Relaxed structures from a DFT study of the Se vacancy at the perfect screw dislocation in ZnSe (F-43m)

They can include metastable forms and reference structures, such as a clean host or a free molecule. Learned potentials proposed many of the starting structures, and made any amorphous part.

The defect in the dipole's cell (Se287Zn288, charge +2), relaxed in r2SCAN:
575
Lattice="21.2817 -19.6264 2.0022 20.5827 19.6264 -2.0039 0 0 16.0278" pbc="T T T"
Zn 30.056 10.235 -0.957
Se 13.789 9.348 -0.826
Se 27.73 9.443 -0.754
Zn 16.11 10.148 -0.656
Se 25.422 6.169 -0.562
Se 20.758 9.393 -0.565
Zn 23.065 10.235 -0.589
Se 16.104 12.605 -0.646
Zn 25.375 13.521 -0.616
Se 18.458 6.095 -0.534
Zn 20.76 6.94 -0.499
Se 23.062 12.688 -0.533
Zn 18.416 13.435 -0.526
Zn 18.478 3.642 -0.353
Se 18.391 15.889 -0.366
Zn 20.694 16.743 -0.335
Se 20.614 19.191 -0.051
Se 20.959 -0.429 0.043
Zn 16.34 0.349 0.047
Zn 23.23 0.436 0.03
Zn 40.768 0.398 -0.031
Zn 34.177 0.509 0.032
Se 27.884 -0.385 0.113
Se 14.08 -0.509 0.153
Zn 21.026 -2.876 0.316
Se 5.664 2.919 0.314
Se 25.701 -3.645 0.41
Zn 14.102 -2.927 0.536
Zn 28.015 -2.86 0.534
Zn 35.977 3.64 0.456
Zn 7.935 3.797 0.584
Se 33.643 2.78 0.657
Se 7.968 6.227 0.71
Se 30.4 -6.926 0.787
Zn 11.801 -6.165 0.912
Se 11.797 -3.731 0.938
Se 32.681 -3.605 0.871
Zn 31.238 6.961 0.909
Se 10.296 9.4 0.94
Zn 32.708 -6.083 0.996
Zn 10.314 6.937 1.049
Se 31.231 9.403 1.014
Zn 12.614 10.205 1.13
Se 9.466 -6.941 1.166
Se 28.898 6.236 1.238
Se 12.677 2.728 1.309
Se 14.969 6.055 1.329
Zn 26.556 10.267 1.272
Zn 14.923 13.424 1.336
Zn 7.099 -2.856 1.44
Zn 35.013 -2.941 1.434
Zn 28.837 3.825 1.374
Zn 24.242 6.984 1.445
Se 17.276 9.349 1.363
Se 24.246 9.432 1.401
Zn 19.586 10.184 1.438
Se 26.557 12.718 1.359
Zn 14.979 3.585 1.516
Se 21.943 6.138 1.511
Zn 17.279 6.89 1.451
Se 19.58 12.64 1.476
Zn 21.889 13.481 1.487
Se 4.769 -3.648 1.557
Se 26.593 2.914 1.627
Se 21.857 15.935 1.65
Se 19.673 2.834 1.68
Zn 21.959 3.691 1.682
Se 6.881 -0.38 1.834
Zn 2.311 0.433 1.935
Se 35.096 -0.532 1.961
Zn 19.782 0.394 2.017
Zn 37.357 0.362 2.011
Se 17.512 -0.468 2.072
Se 24.407 -0.396 2.06
Zn 12.785 0.287 2.062
Zn 26.657 0.497 2.052
Se 20.038 -16.791 2.289
Zn 22.333 -15.929 2.271
Se 22.208 -3.685 2.339
Zn 8.99 0.632 2.252
Zn 4.496 3.742 2.331
Se 22.297 -13.483 2.446
Zn 17.561 -2.912 2.357
Zn 24.501 -2.846 2.377
Se 37.144 2.793 2.407
Zn 17.656 -12.712 2.516
Zn 24.599 -12.636 2.505
Zn 19.941 -9.427 2.533
Se 19.93 -6.977 2.506
Zn 22.232 -6.138 2.49
Se 15.272 -3.757 2.531
Se 15.337 -13.548 2.636
Se 17.631 -10.267 2.606
Se 24.594 -10.185 2.558
Se 26.903 -6.899 2.602
Zn 15.283 -6.195 2.635
Se 29.24 -3.631 2.57
Se 9.142 3.007 2.612
Zn 26.903 -9.357 2.68
Se 31.724 -0.399 2.652
Zn 12.978 -9.438 2.814
Zn 29.223 -6.103 2.754
Zn 32.414 3.675 2.826
Se 12.968 -6.998 2.886
Zn 31.565 -2.81 2.913
Se 32.417 6.11 2.863
Se 33.876 -6.952 3.033
Zn 10.648 -2.85 2.97
Se 11.479 6.092 3.098
Zn 30.057 10.246 3.055
Zn 8.301 -6.093 3.209
Se 10.778 -0.451 3.225
Zn 11.525 3.628 3.217
Se 13.783 9.36 3.159
Se 30.054 3.026 3.343
Zn 13.804 6.895 3.292
Zn 27.708 7.039 3.266
Se 27.725 9.473 3.263
Zn 16.102 10.162 3.346
Se 16.093 12.621 3.35
Se 8.304 -3.633 3.383
Se 20.764 9.389 3.442
Zn 23.072 10.229 3.417
Zn 25.381 13.513 3.391
Se 36.183 -3.752 3.459
Se 18.463 6.094 3.473
Se 25.416 6.185 3.452
Zn 20.767 6.935 3.509
Se 23.067 12.682 3.473
Zn 18.407 13.442 3.478
Zn 3.583 -2.853 3.597
Zn 38.491 -2.925 3.641
Zn 29.895 0.651 3.611
Se 16.191 2.785 3.572
Zn 25.404 3.748 3.617
Se 18.37 15.897 3.637
Se 23.133 2.875 3.71
Zn 18.484 3.64 3.655
Zn 20.676 16.742 3.671
Se 3.454 -0.402 3.913
Zn 5.714 0.492 3.89
Se 38.466 -0.48 3.986
Se 20.948 -0.432 4.046
Zn 33.677 0.323 3.957
Zn 23.215 0.437 4.023
Zn 40.745 0.394 3.984
Se 20.582 19.189 3.971
Se 27.824 -0.377 4.111
Zn 16.343 0.35 4.056
Se 14.082 -0.507 4.16
Se 23.494 -16.752 4.254
Zn 18.864 -15.97 4.322
Zn 21.025 -2.878 4.321
Se 5.662 2.916 4.323
Se 18.735 -3.726 4.37
Se 25.695 -3.647 4.412
Se 18.821 -13.525 4.498
Se 25.768 -13.442 4.509
Zn 21.128 -12.678 4.46
Se 21.111 -10.229 4.532
Se 23.41 -6.936 4.506
Zn 18.755 -6.173 4.507
Zn 14.104 -2.925 4.544
Zn 28.007 -2.854 4.494
Zn 35.934 3.608 4.455
Zn 16.462 -9.456 4.625
Zn 23.418 -9.39 4.554
Se 16.452 -7.012 4.628
Zn 25.715 -6.108 4.579
Zn 7.934 3.793 4.592
Zn 14.169 -12.717 4.676
Zn 28.071 -12.608 4.697
Se 28.074 -10.161 4.703
Se 33.619 2.74 4.669
Se 7.966 6.223 4.718
Se 14.144 -10.274 4.788
Se 30.396 -6.938 4.79
Zn 30.406 -9.402 4.911
Zn 11.803 -6.16 4.92
Se 11.798 -3.727 4.946
Zn 31.24 6.962 4.919
Se 10.295 9.393 4.947
Zn 32.718 -6.146 5.018
Se 32.708 -3.691 4.97
Se 31.23 9.404 5.022
Zn 10.312 6.931 5.056
Zn 12.623 10.167 5.14
Se 9.468 -6.933 5.175
Se 28.896 6.245 5.249
Se 12.678 2.729 5.314
Se 14.967 6.059 5.329
Zn 26.558 10.267 5.299
Zn 14.928 13.43 5.342
Zn 7.102 -2.859 5.447
Zn 28.831 3.833 5.367
Se 17.274 9.351 5.361
Se 24.246 9.435 5.416
Zn 19.586 10.183 5.439
Se 26.559 12.718 5.374
Zn 35.012 -2.919 5.455
Zn 14.979 3.587 5.519
Se 21.945 6.137 5.524
Zn 17.278 6.89 5.453
Zn 24.243 6.988 5.464
Se 19.579 12.641 5.475
Zn 21.89 13.477 5.489
Se 4.773 -3.655 5.563
Se 26.582 2.927 5.637
Se 21.859 15.932 5.646
Se 19.675 2.833 5.692
Zn 21.961 3.69 5.7
Se 6.884 -0.384 5.842
Se 34.975 -0.491 5.881
Zn 2.286 0.427 5.95
Zn 19.788 0.392 6.03
Zn 37.256 0.359 5.975
Zn 26.601 0.509 6.036
Se 17.515 -0.468 6.082
Se 24.368 -0.401 6.064
Zn 12.787 0.288 6.069
Se 20.032 -16.793 6.293
Zn 22.327 -15.933 6.277
Se 22.203 -3.689 6.346
Zn 8.991 0.629 6.259
Zn 4.49 3.736 6.338
Zn 17.561 -2.912 6.364
Zn 24.495 -2.849 6.378
Se 37.128 2.792 6.406
Se 22.294 -13.487 6.453
Zn 17.641 -12.722 6.521
Zn 24.596 -12.641 6.511
Zn 19.936 -9.432 6.539
Se 19.926 -6.982 6.513
Zn 22.227 -6.142 6.495
Se 15.273 -3.757 6.538
Se 15.326 -13.566 6.64
Se 17.627 -10.274 6.612
Se 24.588 -10.19 6.565
Se 26.894 -6.909 6.608
Zn 15.283 -6.196 6.642
Se 29.206 -3.656 6.559
Se 9.141 3.004 6.619
Zn 26.897 -9.366 6.685
Zn 32.451 3.657 6.746
Zn 12.978 -9.439 6.82
Zn 29.215 -6.129 6.753
Se 12.968 -6.999 6.893
Zn 31.505 -2.858 6.921
Se 31.667 -0.46 6.918
Se 32.414 6.099 6.869
Se 33.897 -6.996 7.046
Zn 10.649 -2.85 6.979
Se 11.478 6.087 7.105
Zn 30.057 10.237 7.067
Zn 8.302 -6.093 7.22
Se 10.78 -0.451 7.233
Zn 11.525 3.624 7.224
Se 13.789 9.346 7.174
Se 30.069 3.034 7.327
Zn 13.806 6.882 7.302
Zn 27.726 7.007 7.3
Se 27.73 9.449 7.284
Zn 16.107 10.153 7.349
Se 16.101 12.614 7.348
Se 8.305 -3.633 7.392
Se 20.759 9.391 7.447
Zn 23.067 10.231 7.426
Zn 25.378 13.517 7.4
Se 36.173 -3.735 7.482
Se 18.459 6.094 7.478
Se 25.421 6.184 7.471
Zn 20.762 6.937 7.516
Se 23.064 12.684 7.48
Zn 18.414 13.44 7.479
Zn 3.584 -2.856 7.599
Zn 38.484 -2.917 7.65
Zn 29.801 0.69 7.622
Se 16.189 2.785 7.577
Zn 25.415 3.748 7.64
Se 18.384 15.897 7.629
Se 23.143 2.874 7.728
Zn 18.481 3.64 7.662
Zn 20.691 16.741 7.669
Se 3.453 -0.405 7.913
Zn 33.709 0.359 7.923
Zn 5.713 0.491 7.894
Se 38.364 -0.471 7.988
Zn 40.673 0.385 7.994
Se 20.579 19.188 7.95
Se 20.954 -0.431 8.063
Se 27.759 -0.382 8.092
Zn 16.343 0.35 8.062
Zn 23.224 0.435 8.052
Se 14.083 -0.509 8.168
Se 23.485 -16.757 8.261
Zn 18.849 -15.975 8.32
Zn 21.023 -2.878 8.328
Se 5.66 2.914 8.329
Se 18.733 -3.727 8.378
Se 25.684 -3.655 8.423
Zn 35.939 3.618 8.448
Se 18.813 -13.53 8.503
Se 25.763 -13.447 8.516
Zn 21.12 -12.684 8.465
Se 21.106 -10.234 8.539
Se 23.402 -6.941 8.513
Zn 18.754 -6.175 8.514
Zn 27.983 -2.845 8.458
Zn 16.46 -9.459 8.63
Zn 23.412 -9.396 8.56
Se 16.451 -7.015 8.635
Zn 25.706 -6.117 8.582
Zn 14.104 -2.927 8.551
Se 33.625 2.752 8.647
Zn 7.932 3.79 8.599
Zn 14.161 -12.723 8.673
Zn 28.067 -12.616 8.704
Se 28.071 -10.167 8.71
Se 7.964 6.22 8.725
Se 14.142 -10.279 8.794
Se 30.394 -6.946 8.801
Zn 30.404 -9.416 8.919
Zn 11.802 -6.165 8.928
Zn 31.242 6.939 8.924
Zn 32.738 -6.223 9.022
Se 11.798 -3.731 8.953
Se 32.737 -3.739 8.959
Se 10.295 9.387 8.955
Se 31.229 9.384 9.031
Zn 10.311 6.924 9.064
Se 9.468 -6.94 9.185
Zn 12.626 10.151 9.155
Se 12.677 2.727 9.322
Se 14.966 6.055 9.341
Se 28.917 6.166 9.28
Zn 26.553 10.269 9.301
Zn 14.942 13.393 9.347
Zn 28.881 3.731 9.403
Se 17.273 9.349 9.368
Se 24.242 9.435 9.424
Zn 19.584 10.184 9.446
Se 26.556 12.719 9.38
Zn 35.024 -2.962 9.509
Zn 7.102 -2.859 9.454
Zn 14.978 3.584 9.527
Se 21.94 6.139 9.531
Zn 17.277 6.888 9.46
Zn 24.237 6.987 9.474
Se 19.58 12.642 9.48
Zn 21.891 13.481 9.495
Se 4.772 -3.652 9.568
Se 19.673 2.833 9.699
Se 26.605 2.918 9.662
Zn 21.959 3.692 9.709
Se 21.862 15.936 9.651
Se 6.885 -0.383 9.846
Zn 2.285 0.428 9.943
Se 34.812 -0.497 9.974
Zn 37.185 0.348 10.006
Zn 19.785 0.393 10.04
Se 17.514 -0.47 10.089
Se 24.401 -0.396 10.092
Zn 12.786 0.285 10.076
Zn 26.648 0.509 10.071
Se 20.014 -16.799 10.296
Zn 22.315 -15.942 10.282
Zn 8.992 0.629 10.265
Zn 4.488 3.735 10.344
Se 22.2 -3.689 10.353
Zn 17.561 -2.914 10.372
Zn 24.489 -2.845 10.389
Se 37.115 2.786 10.412
Se 22.286 -13.494 10.459
Zn 17.642 -12.722 10.526
Zn 24.589 -12.648 10.518
Zn 19.934 -9.433 10.546
Se 19.924 -6.983 10.52
Zn 22.225 -6.142 10.504
Se 15.272 -3.761 10.546
Se 15.325 -13.562 10.644
Se 17.625 -10.275 10.619
Se 24.583 -10.197 10.571
Se 26.878 -6.921 10.615
Zn 15.281 -6.2 10.649
Se 29.172 -3.654 10.59
Se 9.141 3.004 10.626
Zn 26.893 -9.38 10.693
Zn 32.464 3.621 10.73
Zn 12.974 -9.448 10.826
Zn 29.191 -6.16 10.762
Se 12.966 -7.006 10.9
Se 32.414 6.063 10.877
Zn 31.527 -3.51 10.967
Zn 10.648 -2.852 10.985
Se 33.899 -7.01 11.075
Se 11.478 6.087 11.114
Zn 30.056 10.234 11.069
Zn 8.301 -6.095 11.226
Se 10.779 -0.453 11.24
Zn 11.524 3.623 11.232
Se 13.788 9.345 11.192
Se 30.167 2.754 11.342
Zn 13.805 6.881 11.313
Zn 27.719 7.009 11.278
Se 27.729 9.448 11.28
Se 8.304 -3.634 11.399
Zn 16.109 10.145 11.36
Zn 23.064 10.234 11.433
Se 16.107 12.605 11.361
Zn 25.376 13.519 11.406
Se 36.223 -3.764 11.479
Se 18.457 6.095 11.485
Se 25.418 6.176 11.475
Zn 20.759 6.939 11.523
Se 20.757 9.393 11.454
Se 23.062 12.688 11.487
Zn 18.419 13.437 11.487
Zn 3.587 -2.853 11.604
Se 16.187 2.784 11.585
Se 18.395 15.895 11.643
Zn 38.534 -2.918 11.653
Se 23.144 2.874 11.734
Zn 18.479 3.641 11.668
Zn 25.42 3.738 11.66
Zn 20.701 16.745 11.679
Se 3.454 -0.401 11.91
Zn 5.715 0.493 11.897
Se 20.597 19.194 11.946
Se 38.403 -0.471 11.961
Zn 40.708 0.392 11.978
Se 20.956 -0.431 12.07
Se 27.868 -0.417 12.091
Zn 16.341 0.349 12.07
Zn 23.225 0.436 12.06
Zn 34.219 0.546 12.095
Se 14.081 -0.51 12.175
Se 23.483 -16.757 12.265
Zn 18.85 -15.985 12.327
Zn 21.024 -2.878 12.338
Se 5.661 2.916 12.335
Se 18.734 -3.728 12.385
Se 25.675 -3.662 12.423
Zn 30.008 0.578 12.436
Se 18.81 -13.538 12.509
Se 25.762 -13.448 12.522
Zn 21.118 -12.688 12.472
Se 21.104 -10.238 12.545
Se 23.4 -6.945 12.52
Zn 18.752 -6.176 12.522
Zn 35.998 3.66 12.47
Zn 16.456 -9.462 12.636
Zn 23.41 -9.399 12.568
Se 16.449 -7.017 12.642
Zn 25.703 -6.122 12.6
Zn 14.102 -2.928 12.558
Zn 27.974 -2.873 12.566
Zn 7.933 3.793 12.606
Zn 14.158 -12.733 12.678
Zn 28.066 -12.617 12.711
Se 28.069 -10.168 12.718
Se 33.664 2.809 12.672
Se 7.964 6.223 12.733
Se 14.138 -10.288 12.801
Se 30.393 -6.95 12.806
Zn 30.403 -9.422 12.926
Zn 11.801 -6.167 12.933
Zn 31.244 6.939 12.92
Se 32.755 -3.768 13.013
Se 11.797 -3.732 12.96
Se 10.294 9.392 12.964
Se 31.23 9.383 13.033
Zn 32.741 -6.256 13.075
Zn 10.311 6.929 13.072
Se 9.466 -6.943 13.19
Se 28.918 6.166 13.24
Zn 12.623 10.157 13.173
Se 12.676 2.727 13.33
Zn 28.913 3.743 13.326
Zn 26.552 10.269 13.301
Se 14.966 6.055 13.351
Se 17.274 9.348 13.38
Se 24.241 9.436 13.427
Se 26.555 12.719 13.384
Zn 14.951 13.387 13.362
Zn 35.09 -3.004 13.49
Zn 7.101 -2.857 13.461
Zn 14.977 3.584 13.535
Se 21.938 6.14 13.536
Zn 17.277 6.888 13.469
Zn 24.235 6.989 13.474
Zn 19.584 10.185 13.455
Se 19.579 12.642 13.492
Zn 21.889 13.483 13.505
Se 4.771 -3.649 13.576
Se 26.636 2.881 13.646
Se 19.67 2.834 13.704
Zn 21.955 3.692 13.712
Se 21.861 15.938 13.664
Se 6.884 -0.381 13.851
Zn 2.3 0.434 13.945
Se 35.067 -0.547 14.028
Zn 19.784 0.393 14.045
Zn 37.371 0.359 14.042
Se 17.513 -0.469 14.096
Se 24.41 -0.405 14.09
Se 31.511 -0.354 14.107
Zn 12.785 0.285 14.083
Zn 26.67 0.448 14.066
Se 20.021 -16.796 14.303
Zn 22.321 -15.937 14.288
Zn 8.991 0.631 14.27
Se 22.206 -3.688 14.362
Zn 17.561 -2.913 14.378
Zn 24.499 -2.854 14.403
Se 37.148 2.791 14.428
Zn 4.493 3.741 14.351
Se 22.289 -13.49 14.465
Zn 17.659 -12.709 14.534
Zn 24.592 -12.643 14.525
Se 19.927 -6.979 14.527
Zn 22.228 -6.141 14.513
Se 17.63 -10.266 14.626
Se 24.586 -10.192 14.579
Zn 19.94 -9.428 14.553
Se 26.891 -6.911 14.622
Se 15.271 -3.76 14.553
Se 29.176 -3.666 14.59
Se 9.142 3.006 14.633
Se 15.338 -13.537 14.656
Zn 26.895 -9.368 14.702
Zn 15.281 -6.2 14.655
Zn 12.974 -9.447 14.831
Zn 29.216 -6.143 14.781
Zn 31.439 -2.784 14.808
Zn 32.447 3.673 14.803
Se 12.966 -7.006 14.906
Se 32.425 6.107 14.886
Zn 10.647 -2.851 14.991
Se 33.903 -7.004 15.106
Se 11.478 6.089 15.12
Zn 8.299 -6.094 15.231
Se 10.777 -0.453 15.246
Zn 11.525 3.625 15.239
Zn 13.805 6.885 15.323
Zn 27.721 7 15.264
Se 8.302 -3.634 15.406
Se 30.094 3.025 15.378
Se 36.225 -3.782 15.5
Zn 3.587 -2.849 15.614
Zn 29.944 0.652 15.578
Se 16.187 2.784 15.592
Zn 25.428 3.729 15.625
Zn 38.531 -2.928 15.668
Se 23.147 2.873 15.728
Se 3.457 -0.398 15.919
Zn 5.717 0.495 15.905
Se 38.49 -0.482 16.004
Se 23.489 -16.752 16.271
Zn 18.874 -15.97 16.344
Se 18.736 -3.724 16.392
Se 18.821 -13.526 16.518
Se 25.767 -13.441 16.529
Zn 21.129 -12.679 16.481
Se 23.411 -6.935 16.527
Zn 18.756 -6.172 16.529
Se 21.111 -10.229 16.553
Zn 16.464 -9.454 16.645
Zn 23.418 -9.389 16.576
Se 16.452 -7.01 16.649
Zn 25.717 -6.107 16.606
Zn 14.173 -12.711 16.696
Zn 28.071 -12.605 16.718
Se 28.077 -10.156 16.724
Se 14.145 -10.271 16.81
Zn 30.41 -9.395 16.935
